Computed values

## ZrCd2 (#227), constrained to the ZrZn2 lattice
DFT-PBEsol results
Poisson's ratio (Hill average): 0.340
longitudinal speed of sound in a polycrystal: 6.274 km/s
transverse speed of sound in a polycrystal: 3.091 km/s
elastic Debye temperature: 409.1 K

## lanthanum tantalate (#15)
HSE06+D3(BJ) results
theoretical band gap: 5.69 eV

## Pb2SSe (R3m)
DFT-PBE results
volume: 38.6 Å³/atom

## ordered Mg0.5Zn0.5SiO3 (#8)
rigid-ion Morse (force field) results
remark: without LO-TO splitting
highest zone-center phonon frequency: 926 cm-1